r2SCAN meta-GGA gives PdAuIn (space group I4mm, No. 107) (-1.5% uniaxial strain along [001]) a unit-cell parameter a of 3.496 Å, a cell length c of 8.699 Å, a D_calc of 13.06 g/cm^3, an average nearest-neighbor distance of 2.841 Å, a minimum first-shell coordination distance d_min of Au of 2.861 Å and a maximum first-shell bond length around gold of 2.886 Å.